Compound; Symmetry; Case; Theory; Remark; Surface energy per unit area [J/m2]
AuAsO4; I-4; (100) surface, 6.0 Å film; DFT-LDA; doubtful: it includes the strain energy of another functional's geometry; 0.44